First-principles data

Compound	Space group	Method	Enthalpy of formation [eV/atom]	observed
SnIrO$_{4}$	P2$_{1}$/c	r2SCAN+rVV10	-1.45	-
AcCoO$_{3}$	C2/c	r2SCAN+U	-2.55	-
TiMo$_{3}$Sn$_{2}$	P3m1	DFT-r2SCAN	-0.05	-
SnGeSiS6	P6322	r2SCAN+rVV10	-0.44	-
ZrMoGa$_{3}$	Cmmm	DFT-r2SCAN	-0.33	-
ZnBe$_{2}$S$_{3}$	Cc	r2SCAN+rVV10	-1.13	-
Ir4Ge3	P21/m	DFT-r2SCAN	-0.24	-
V2O5	P4/n	DFT-r2SCAN	-2.46	V2O5 (Pmmn): formation enthalpy = -373 kcal/mol (298 K)